Calculated properties

rhombohedral LiRuF6 (space group R-3) / a test of r2SCAN's magnetic order (no splitting calculated) / average altermagnetic spin splitting (HSE06): 0.000 eV
CdI2-type CoI2 / a test of r2SCAN+U+rVV10's magnetic order (no splitting calculated) / average altermagnetic spin splitting (HSE06): 0.000 eV
orthorhombic Fe2CrBr6 (space group Pnnm) / a study of an altermagnet's splitting in HSE06 (with r2SCAN+U+rVV10's k-mesh correction) (remark: from a coarse k-mesh) / average altermagnetic spin splitting (HSE06): 0.070 eV
orthorhombic PdF2 (space group Pbcn) / a study of an altermagnet's splitting in HSE06 (with r2SCAN's k-mesh correction) / average altermagnetic spin splitting (HSE06): 0.038 eV